DFT results

* tetragonal NbWO₅ (I4mm, tetragonal): GGA-PBEsol formation energy -2.3 eV/atom
* cubic Ca₆AuSiN₂ (Fm3̄m, cubic): GGA-PBEsol volume 22 Å³/atom